Simulation summary

When β-GaN (-3% [111] uniaxial strain) is calculated with MS-B86bl, the strain energy per atom is 12.62 meV/atom and the σ (uniaxial, tension positive) is -11.48 GPa.

We ran rev-vdW-DF2 on HfSeH<sub>2</sub> (R3m, rhombohedral) (ε<sub>biax</sub> = -1.5% in the (0001) plane) and found that its strain energy per atom is 5.368 meV/atom and its average in-plane stress (tensile positive) is -5.032 GPa.

We ran r²SCAN on CaS3 (Aea2) (-1.5% biaxial strain in the (001) plane) and found that its strain energy per atom is 2.187 meV/atom and its average in-plane stress (tensile positive) is -1.035 GPa.

We ran MS-PBEl on Fe4HfSi3 (P4/mmm) (-2% biaxial strain in the (001) plane) and found that its strain energy per atom is 14.72 meV/atom and its average in-plane stress (tensile positive) is -10.21 GPa.

We ran PBEsol on stannite Cu<sub>2</sub>CdSiTe<sub>4</sub> (ε<sub>biax</sub> = +1.5% in the (001) plane) and found that its strain energy per atom is 2.380 meV/atom and its average in-plane stress (tensile positive) is 0.919 GPa.

When ordered Si<sub>0.5</sub>Sn<sub>0.5</sub> (P6<sub>3</sub>mc, hexagonal) (ε<sub>biax</sub> = -1% in the (0001) plane) is calculated with LDA, the strain energy per atom is 2.664 meV/atom and the average in-plane stress (tensile positive) is -1.667 GPa.

We ran SevenNet-0 (machine-learned potential) on InSn (P4/mmm, tetragonal) (-1% [100] uniaxial strain) and found that its strain energy per atom is 0.109 meV/atom and its σ (uniaxial, tension positive) is -0.123 GPa.

When ordered W<sub>0.5</sub>Mo<sub>0.5</sub>S<sub>2</sub> (P-6m2, hexagonal) (-3% strain along the [11-20] axis, no transverse cell relaxation) is calculated with r2SCAN+rVV10, the strain energy per atom is 13.65 meV/atom and the σ (uniaxial, tension positive) is -8.269 GPa.

When ordered Ga<sub>0.5</sub>Al<sub>0.5</sub>N (R3m, rhombohedral) (-1% [11-20] uniaxial strain) is calculated with PET-OMat-S (machine-learned potential), the strain energy per atom is 1.003 meV/atom and the σ (uniaxial, tension positive) is -2.971 GPa.

We ran r²SCAN on Pb<sub>4</sub>CdSTe<sub>4</sub> (R-3m, rhombohedral) (ε<sub>biax</sub> = -1.6% in the (0001) plane) and found that its strain energy per atom is 3.568 meV/atom and its average in-plane stress (tensile positive) is -1.144 GPa.

When K2Li4LaAcAs4 (C2/m) (+1% biaxial strain in the (001) plane) is calculated with PBEsol, the strain energy per atom is 1.022 meV/atom and the average in-plane stress (tensile positive) is 0.654 GPa.

We ran SevenNet-l3i5 (machine-learned potential) on In<sub>3</sub>Al<sub>2</sub>AsSb<sub>4</sub> (R3m, rhombohedral) (ε<sub>biax</sub> = -0.5% in the (0001) plane) and found that its strain energy per atom is 0.378 meV/atom and its average in-plane stress (tensile positive) is -0.375 GPa.

When weberite-type La<sub>3</sub>TaO<sub>7</sub> (-3% [010] uniaxial strain) is calculated with r2SCAN+SOC, the strain energy per atom is 6.313 meV/atom and the σ (uniaxial, tension positive) is -4.579 GPa.

When ε-Fe (ε<sub>biax</sub> = +0.75% in the (11-20) plane) is calculated with PET-OMat-S (machine-learned potential), the strain energy per atom is 1.544 meV/atom and the average in-plane stress (tensile positive) is 2.900 GPa.

We ran MACE-MPA-0 (machine-learned potential) on Rh<sub>5</sub>Ni (P4/mmm, tetragonal) (-1% [001] uniaxial strain) and found that its strain energy per atom is 1.034 meV/atom and its σ (uniaxial, tension positive) is -2.376 GPa.

When rhombohedral WS<sub>2</sub> ([1-100], [11-20] shear strain component = +3%) is calculated with PET-OMat-S+D3(BJ) (machine-learned potential), the strain energy per atom is 4.638 meV/atom and the τ<sub>shear</sub> is 2.815 GPa.

We ran PET-OMAD-S (machine-learned potential) on orthorhombic Ta<sub>3</sub>N<sub>5</sub> (ε<sub>biax</sub> = +0.75% in the (010) plane) and found that its strain energy per atom is 1.975 meV/atom and its average in-plane stress (tensile positive) is 3.200 GPa.

We ran SevenNet-0+D3(BJ) (machine-learned potential) on zircon-type LuVO4 (I41/amd) (+0.8% biaxial strain in the (001) plane) and found that its strain energy per atom is 1.265 meV/atom and its average in-plane stress (tensile positive) is 1.942 GPa.

When Si<sub>2</sub>CGe (P-4m2, tetragonal) (-1.5% strain along the [100] axis, no transverse cell relaxation) is calculated with HSE06, the strain energy per atom is 2.999 meV/atom and the σ (uniaxial, tension positive) is -4.261 GPa.

We ran PET-OMat-S+D3(BJ) (machine-learned potential) on chalcopyrite MgSiAs<sub>2</sub> (I-42d, tetragonal) (ε<sub>biax</sub> = -2% in the (110) plane) and found that its strain energy per atom is 4.390 meV/atom and its average in-plane stress (tensile positive) is -1.573 GPa.

When In<sub>2</sub>AlN<sub>3</sub> (P3m1, trigonal) (ε<sub>biax</sub> = -1% in the (0001) plane) is calculated with r²SCAN, the strain energy per atom is 2.979 meV/atom and the average in-plane stress (tensile positive) is -3.250 GPa.

We ran r²SCAN on Mg3HgSe4 (P-43m) (+2.4% biaxial strain in the (111) plane, other dimensions held) and found that its strain energy per atom is 10.64 meV/atom and its average in-plane stress (tensile positive) is 2.541 GPa.

We ran r²SCAN on ordered Sc<sub>0.25</sub>Al<sub>0.75</sub>N (Pm, monoclinic) (biaxially strained by +3% in the (100) plane, cell otherwise fixed) and found that its strain energy per atom is 27.44 meV/atom and its average in-plane stress (tensile positive) is 12.40 GPa.

When Zn<sub>2</sub>Mg<sub>2</sub>SeTe<sub>3</sub> (R3m, rhombohedral) (+2% strain along the [11-20] axis, no transverse cell relaxation) is calculated with r²SCAN, the strain energy per atom is 2.744 meV/atom and the σ (uniaxial, tension positive) is 1.473 GPa.